Calculated properties

| compound | system | functional | remark | result |
|---|---|---|---|---|
| amorphous InGaZnO4 (cooled at 270 K/ps) | In atom (bonded to 6 O at 2.14 to 2.30 Å), defect-free, quenched sample 7 | HSE06 on r²SCAN geometries | such values missed their lab check, which had only other elements; a learned potential made the glass | quadrupole coupling C_Q of ¹¹⁵In -143 MHz |
| amorphous oxide with a metal composition of In:Ga:Zn = 10:1:1 | In atom (neighbours O at 2.09, 2.09, 2.16, 2.18 and 2.28 Å; nearest metal In at 3.36 Å; 2.5 Å from the defect) at an O vacancy (charge +2; the missing O was bonded to 3 In; nearest metals In at 2.3 Å, In at 2.3 Å, In at 2.5 Å, In at 3.1 Å and In at 3.2 Å) | r2SCAN meta-GGA | such values missed their lab check, which had only other elements; a learned potential made the glass; the sign means little, as η is near 1 | quadrupole coupling C_Q of ¹¹⁵In 286 MHz; field-gradient asymmetry η 0.91 |
| amorphous oxide with a metal composition of In:Ga:Zn = 2:2:1 | In atom (bonded to 5 O at 2.10 to 2.23 Å), defect-free, quenched sample 5 | LAK on r²SCAN geometries | such values missed their lab check, which had only other elements; a learned potential made the glass; the sign means little, as η is near 1 | quadrupole coupling C_Q of ¹¹⁵In -186 MHz |